Computed values

AgCuAl2 [R3m]
functional: SevenNet-0 (machine-learned potential)
arithmetic mean of the Voigt and Reuss shear moduli: 30.49 GPa
Young's modulus E in the Hill approximation: 83.55 GPa
elastic tensor component C11: 136.2 GPa
elastic tensor component C12: 86.08 GPa
elastic tensor component C13: 86.01 GPa
elastic tensor component C33: 187.9 GPa

MgMn₂Ir [No. 40]
functional: MACE-MPA-0 (machine-learned potential)
remark: not the ground state
lowest zone-centre optic mode frequency (negative when imaginary): 66.35 cm^-1

Nb₂W₂Al₁₁Zn [No. 71], middle impurity pair
functional: PET-OMAD-S (machine-learned potential)
pair association energy (negative favors association): 0.099 eV

akimotoite (MgSiO₃) [No. 148], (0001) slab, 4.6 Å thick
functional: revTPSS
remark: doubtful: it includes the strain energy of another functional's geometry
surface energy σ: 1.19 J/m2